DFT results

Task: estimate the r2SCAN with semicore states result for an O atom (bonded to 3 In and 1 Ga at 1.86 to 2.31 Å) in amorphous InGaZnO4 (cooled at 3 K/ps) (defect-free, quenched sample 1) (remark: such values missed their lab check; a learned potential made the glass).
Answer: ¹⁷O NMR quadrupolar coupling parameter C_Q -1.88 MHz